First-principles data

When ordered Na₁.₅Li₀.₅BeS₂ (space group Cm) is calculated with HSE06 (remark: doubtful: it includes the strain energy of another functional's geometry), the formation energy referenced to the Ibam phases of Na₂BeS₂ and Li₂BeS₂ is 15.26 meV per atom.